Simulation summary

## WC [P-6m2], WC-type structure, under a constant hydrostatic tension of 2 GPa, in tension along [0001], other stresses relaxed, stress and strain counted from the hydrostatic state
r2SCAN results
lowest normal-mode frequency of a small supercell at tensile strain ε = 10% (centre-of-mass translations omitted, negative for an unstable mode): 3.12 THz

## W$_2$C [#162], Rh at the C position, lowest of the nonequivalent sites, elemental-reference or zero-vacancy-energy bounds for the rich limits, equilibrium with other compounds disregarded
r2SCAN results
remark: not checked against measurements
heat of solution of bulk rhodium at the W-rich limit: 4.07 eV
heat of solution of bulk rhodium at the C-rich limit: 4.16 eV

## AlSb [#216], Sb_Al at the (111) intrinsic stacking fault, charge state 0
r2SCAN (VASP) results
net atomic charge of Sb from Bader analysis, site nearest the fault plane: 0.2 e
d$_{min}$(Sb–Sb) at the site nearest the fault plane: 2.954 Å
Sb off-site displacement (site nearest the fault plane): 0.04 Å
Bader charge on Sb in the bulk-like region far from the fault: 0.2 e
d$_{min}$(Sb–Sb) far from the fault: 2.949 Å
Sb off-site displacement (far from the fault plane): 0.01 Å

## dissociation of adsorbed SiH$_2$I$_2$ into SiHI$_2$* and H* on Si-terminated NbSi$_2$(10-12)
r2SCAN+rVV10//rev-vdW-DF2 results
remark: the same calculation in rev-vdW-DF2 missed its lab check; an adsorbate has partly split; the barrier may be far too high, as the top wasn't joined to the reactant; it probably has a faster way to split; no saddle, as the path falls straight to the products; further bonds break past the saddle
energy of the highest point on the proposed path relative to the adsorbed reactant: 0.48 eV

## pristine Cu(100), band of the symmetric C-H stretch of CH3 bonded to N (2 modes per cell) at the reacting site after the step SiMe3(NMe2) → SiMe3* + NMe2*, lateral cell size 1.0 nm²
PBEsol results
remark: the product may have lower forms
average length of the bonds undergoing the stretching vibration: 1.115 Å

## the gas-phase dissociative electron attachment e⁻ + Co(OAc)3 → Co(OAc)2⁻ (rearranged) + OAc
B2GP-PLYP-D3(BJ)//ωB97X-D3(BJ) results
remark: not checked against measurements; spin-contaminated
thermodynamic threshold energy at 0 K: 0.85 eV

## rock salt AlN with In on 12.5% of the cation sites and Gd on 12.5% of the cation sites, stress-free, one quasi-random Al36In6Gd6N48 cell
r2SCAN+rVV10 results
remark: this method missed its lab check
energy referenced to the wurtzite polymorph: 444.5 meV per formula unit

## surface reaction RuCl4(ads) + Zn(ads) → RuCl3(ads) + ZnCl(ads) on Ru(0001) bearing 15.7 preadsorbed Zn per nm², slab area 1.02 × 10⁻¹⁴ cm² per cell
rev-vdW-DF2 results
remark: this method missed its lab check on clean surfaces' barriers; the path's real top is probably higher; the clean surface's value is doubtful; the barrier may be too low, as DFT didn't follow the whole path; only an estimate, as no saddle converged
transition-state energy relative to that on the clean surface, both referenced to the gas phase: 2.94 eV